First-principles data

Task: estimate the ωB97M-V//ωB97X-D3(BJ) result for gaseous ZnEt(NEtMe) (name: ethyl(ethylmethylamido)zinc).
Answer: energy change of the cation on relaxation from the neutral geometry -0.19 eV

Q: What does B2GP-PLYP-D3(BJ)//ωB97X-D3(BJ) give for the gas-phase ion-pair formation e⁻ + SiH2(SMe2) → SiH(SMe2)⁺ + H⁻ + e⁻ (remark: not checked against measurements)?
A: The thermochemical threshold at 0 K is 8.88 eV.

Q: What does HSE06-D3(BJ)//r²SCAN+rVV10 give for bis(ethylcyclopentadienyl)ruthenium adsorbed on a full inhibitor layer of (dimethylamino)trimethylsilane (bound by SiMe3(NMe2) + H* → SiC3H9* + C2H7N; 2.5 per nm²), less one molecule per cell, on amorphous HfO₂ surface with an OH density of 6.7 nm⁻² (surface cell area 1.19 nm²) (remark: not checked against measurements; one patch of a glass that a learned potential made)?
A: The ΔE_ads for the molecularly adsorbed state (negative = stable) is -1.25 eV.

Task: estimate the r²SCAN+rVV10//rev-vdW-DF2 result for Ru(tmm)(CO)2 adsorbed on Ru(10-11) (tmm: trimethylenemethane) (remark: the same calculation in rev-vdW-DF2 missed its lab check).
Answer: formation energy (reference phases: Ru(s), CH₄(g), H₂O(g), H₂(g)) 5.02 eV

Q: What does a collision-limit estimate on PBE0-D3(BJ) give for the gas-phase reaction GaHF2 → GaF2 + H (remark: not checked against measurements)?
A: The log₁₀ of the upper-bound high-pressure-limit rate coefficient in s⁻¹ at 200 °C is -18.8, the log₁₀ of the upper-bound high-pressure-limit rate coefficient in s⁻¹ at 300 °C is -12.6 and the log₁₀ of the upper-bound high-pressure-limit rate coefficient in s⁻¹ at 400 °C is -8.3.

Q: What does DFT-r2SCAN give for an O atom (bonded to 2 In and 2 Zn; 2.88 Å from the defect) at an O vacancy (charge 0; the missing O was bonded to 1 In, 1 Ga and 1 Zn; nearest metals In at 1.1 Å, Zn at 1.8 Å, Ga at 2.9 Å, Zn at 3.1 Å and Zn at 3.3 Å) in amorphous multicomponent oxide with In, Ga and Zn cations in a mole ratio of 1:1:4 (remark: not checked against measurements; a learned potential made the glass; with the core hole its sign may differ)?
A: The initial-state O 1s core-level binding energy shift relative to the O average in the defect-free film is 0.28 eV and the defect-induced initial-state shift in the O 1s binding energy of the same atom is -0.04 eV.

Q: What does r²SCAN on HSE06 geometries give for the point defect Cr_Si in diamond cubic silicon (charge -1, spin 3/2, about C3v symmetry, nucleus: Si with 3 Si at 2.32 to 2.36 Å and 1 Cr at 2.43 Å, 2.43 Å from the atom with the most spin, mean of 3 alike) (remark: the isotropic part lacks core polarization)?
A: The isotropic hyperfine constant a(²⁹Si) is 56.8 MHz and the anisotropic part b of the silicon-29 hyperfine interaction (where A∥ = a + 2b) is 4.25 MHz.

Task: estimate the RPBE ΔSCF on r²SCAN+rVV10 geometries result for a Cl atom (bonded to 3 Co of the surface; one of 2 alike) of the adsorbed product of the step MoO2Cl* → MoO2* + Cl* (earlier: MoO2Cl2 dissociates at its bond to Cl) on clean Co(0001) surface (1.19 nm⁻² coverage) (remark: its lab check passed, but had no case like this; the product may have lower forms).
Answer: Cl 2p3/2 core-level binding energy relative to EF (calibrated against one experimental peak) 198.68 eV

Q: What does ωB97X-D3(BJ) give for the transition state of the gas-phase oxidative addition WCp2 + CH4 → WH(CH3)Cp2 (step 2 of 2 along the singlet reaction coordinate)?
A: The length of the C–H bond that is cleaved in the reaction is 1.30 Å, the C–H Mayer BO (bond cleaved in the reaction) is 0.51, the W–C distance (bond formed in the reaction) is 2.44 Å, the tungsten-carbon bond order from Mayer analysis for the bond that the reaction forms is 0.46, the W–H distance (bond formed in the reaction) is 1.79 Å and the tungsten-hydrogen bond order from Mayer analysis for the bond that the reaction forms is 0.44.

Task: estimate the DFT-r2SCAN result for a Zn atom (bonded to 4 O at 1.87 to 2.15 Å) in underdense amorphous InGaZnO₄ of density 5.53 g/cm³ (no defects, quench #7) (remark: such values missed their lab check; a learned potential made the glass).
Answer: ⁶⁷Zn quadrupolar coupling constant C_Q -31.5 MHz and asymmetry parameter of the nuclear quadrupole interaction 0.34

Q: What does harmonic transition-state theory on optB88-vdW//rev-vdW-DF2 give for SiH₂(ads) → SiH(ads) + H(ads) on the Mo(321) surface (remark: the same calculation in rev-vdW-DF2 missed its lab check on barriers; the saddle is mainly another motion than the bond's breaking)?
A: The decadic logarithm of the forward rate coefficient in s⁻¹ at 200 °C is 10.9, the decadic logarithm of the forward rate coefficient in s⁻¹ at 300 °C is 11.3, the decadic logarithm of the forward rate coefficient in s⁻¹ at 400 °C is 11.5 and the log10 of the reverse reaction rate per site in s⁻¹ at unit coverages and 300 °C is 6.7.

Q: What does ωB97X-D3(BJ) give for gaseous PdMe2⁻ (doublet, anion of: dimethylpalladium)?
A: The r(Pd-C) (center to ligand) is 2.131 Å and the C–Pd–C valence angle is 180 deg.

Task: estimate the r²SCAN+rVV10 result for an O atom (in OH; bonded to H, and to C of the surface; accepting an H bond from O, donating an H bond to O) of reacted H2O2 (split into CH4O (with CH3 from the slab, with no bond to the surface) and OH (on Si)) on α-cristobalite SiO₂(101) surface with 2.4 OSi(CH3)3 and 2.4 OH groups per nm² (0.61 nm⁻² coverage) (remark: one of several forms of this termination; other products may be lower).
Answer: O–H bond length 0.97 Å, d(O–C_surf) 1.43 Å, H···A contact length of the donated hydrogen bond (A = O) 1.98 Å, H···A hydrogen-bond length (accepted from O) 1.75 Å and z − z(top heavy atom of the adsorbate-free surface) -1.0 Å

Q: What does DFT-r2SCAN give for cubic ruthenium aluminide in Pm3̄m (one-dimensional strain normal to (111), laterally clamped) (remark: not checked against measurements; run without spin, though a magnetic state lies lower at the highest stress; approximate; only a few wavevectors were tested)?
A: The ideal strength (true stress, limited by phonon instability) is 31.9 GPa and the tensile engineering strain at first instability is 16.9 %.

Task: estimate the DFT-r2SCAN result for a Ga atom (bonded to 4 O; 3.66 Å from the defect) at an O vacancy holding one H (charge -1; as H on metal; the missing O was bonded to 1 Ga and 3 Zn; nearest metals Ga at 1.6 Å, Zn at 1.6 Å, Ga at 2.0 Å, Ga at 3.2 Å and Ga at 3.3 Å) in amorphous multicomponent oxide with In, Ga and Zn cations in a mole ratio of 1:3:2 (remark: such values missed their lab check; a learned potential made the glass; it may ionize in a larger cell; metals trap two of the electrons, and in HSE06 such forms are almost never as stable as charge +1).
Answer: ⁷¹Ga C_Q 14.1 MHz and asymmetry parameter of the nuclear quadrupole interaction 0.56

Task: estimate the scalar-relativistic LDA result for a two-atom system of uncharged Br and Bi in free space (lowest-lying state found, classical elastic scattering, repulsive part of the interaction, vs. relative kinetic energy) (remark: not checked against measurements).
Answer: transport cross section at 100 eV 5.44 Å², transport cross section at 300 eV 3.47 Å², transport cross section at 1000 eV 1.97 Å² and transport cross section at 3000 eV 1.07 Å²

Q: What does PBEsol on r²SCAN geometries give for Si on Ti's site in amorphous Ti47N33O20 (mean over sites) (remark: not checked against measurements; a learned potential made the glass; some hops differ from the host atom's; sites were chosen for an easy hop of the host's atom)?
A: The vacancy binding energy, Eb, with a neighbouring Ti vacancy (positive if attractive) is 0.60 eV and the difference in vacancy-mediated diffusion activation energy from Ti self-diffusion, taken as barrier difference less vacancy binding energy is -0.81 eV.

Task: estimate the r²SCAN+rVV10//rev-vdW-DF2 result for Mo(NH₂)Cl₃* dissociation to Mo(NH₂)Cl₂* and Cl* on the Mo/N termination of β-Mo₂N(001) (remark: this method puts whole depositions too far uphill; may include the slab's own magnetism).
Answer: reaction energy at infinite separation of the adsorbed species 0.38 eV

Task: estimate the ωB97M-V/SMD//B3LYP-D4 result for the second transition state in the aqueous cleavage of the Si-O bond of Si(OH)2-O in the ring Si(OH)2O(Si(OH)2O) (a cluster model of strained SiO2) by water (3 further explicit waters, in pure water, associative path; at this point: H transfer).
Answer: Si-O WBO (bond to leaving group) 0.49, IAO partial charge of the central Si 1.88 e and leaving O atom charge (IAO) -1.08 e

Task: estimate the DD-PBE0 on HSE06 geometries result for Si on Sn's site in rutile SnO2 in P42/mnm (charge +1, spin 1/2, about C2v symmetry, nucleus: Sn with 6 O at 2.05 to 2.12 Å, 3.64 Å from the atom with the most spin, mean of 2 alike).
Answer: spin density integrated over the atom's Voronoi cell -0.001 electrons

Q: What does r²SCAN-D4//PBE0-D3(BJ) give for the gas-phase reaction Sn(nPr)4 → SnH(nPr)3 + propene (remark: not checked against measurements)?
A: The ΔH^‡(298 K), single step is 277.7 kJ/mol.

Q: What does DFT-PBEsol give for In on C's site in 4H-SiC in P63mc (4H polytype, hexagonal (h) C site, charge +1, 2 unpaired electrons) (remark: its small supercell probably lowers the symmetry; from a small supercell, whose images affect the defect strongly)?
A: The distance between In and its nearest Si neighbour is 2.29 Å and the In–Si distance (2nd to 4th nearest Si atoms) is 2.34 Å.

Q: What does LAK + Boltzmann transport with a constant mean free path give for orthorhombic NaPd₃Si₂ (sodium palladium silicide) in Imm2 (at the r2SCAN equilibrium geometry, lattice constants ordered c < a < b) (remark: the same calculation in r2SCAN missed its lab check)?
A: The ordinary low-field Hall coefficient RH for B ∥ a at 295 K (negative for electrons) is 2.89 ×10⁻¹⁰ m³/C, the ordinary Hall coefficient for B ∥ b and ωcτ ≪ 1 at 295 K (RH < 0 for electrons) is -13.0 ×10⁻¹⁰ m³/C, the low-field ordinary Hall coefficient RH at 295 K for B ∥ c is -7.15 ×10⁻¹⁰ m³/C and the orientationally averaged weak-field ordinary Hall coefficient at 295 K is -5.74 ×10⁻¹⁰ m³/C.

Task: estimate the PBE0-D3(BJ)//ωB97X-D3(BJ) result for the gas-phase dissociation ZnMe2(NMe3) → ZnMe(NMe3) + CH3 (remark: not checked against measurements).
Answer: bond cleavage energy at 0 K 3.05 eV